Simulation summary

In (I4/mmm), under 4 GPa by DFT (PBE) => ρ_calc 7.591 g/cm^3, mean distance to the closest neighbouring atom 3.263 angstrom, volume change -8.513 %; vs expt.: In (face-centred tetragonal, I4/mmm) at ambient pressure: density = 7.3 g/cm³ (293 K)